RPBE ΔSCF on r²SCAN+rVV10 geometries run on adsorbate-free Ru(0001), surface Ru atom (bonded to 9 Ru, and to C of the adsorbate; level with the adsorbate-free surface's top heavy atom) beside intact adsorbed CF3, areal coverage of 0.99 per square nanometer (remark: its lab check passed, but had no case like this) finished: BE(Ru 3d5/2) relative to the Fermi edge with single-line experimental calibration = 279.76 eV, Ru 3d5/2 relative binding energy (substrate line set to zero) = -0.24 eV